Calculated properties

We ran r2SCAN on Cs2CoS2F (P-3m1, #164) (+0.75% uniaxial strain along [0001]) and found that its lattice parameter a is 3.668 Å, its cell parameter along the c axis is 11.43 Å, its crystallographic density Dx is 5.084 g/cc, its mean distance to the closest neighbouring atom is 2.641 Å, its minimum distance from F to its nearest neighbors is 2.906 Å and its maximum distance from F to its first-shell neighbors is 2.906 Å.
We ran vdW-DF on TaNi (P4/nmm) (+1.5% biaxial strain in the (001) plane) and found that its mean density of states in a window of roughly ±0.2 eV centred on EF is 0.588 states/eV per atom, its Fermi-surface average of vF is 4.199 10⁵ m/s, its strain-induced change in total energy is 5.714 meV atom⁻¹ and its avg. in-plane stress (+ = tension) is 4.098 GPa.
We ran HSE06 on Y2AuO2 (I4/mmm, #139) (remark: doubtful: it includes the strain energy of another functional's geometry) and found that its formation enthalpy is -2.74 eV atom⁻¹.
We ran r2SCAN on Y4Al3GaO12 (P-1, #2) (remark: doubtful) and found that its orientationally averaged effective hole mass (harmonic average) is 1.170 m0.
When CsK2I3 (P-3m1, #164) is calculated with PET-MAD-S 1.6+D3(BJ) (machine-learned potential) (remark: without LO-TO splitting), the top zone-centre optical mode is 128 cm-1.
When HgSbO2F (P21/m, #11) is calculated with rVV10, the crystallographic density Dx is 7.486 g/cc, the mean distance to the closest neighbouring atom is 2.106 Å, the lattice parameter a is 5.502 Å, the lattice constant b is 4.134 Å, the cell parameter along the c axis is 7.398 Å and the ∠(a, c) of the conventional cell is 100.1 degrees.
When Zr3TiN4 (Pmm2, #25) is calculated with r2SCAN, the volume is 11.5 Å³ per atom.
We ran HSE06 on Ta4Nb2Mo3W3 (I4/mmm, #139) and found that its volume is 16.6 Å³ per atom.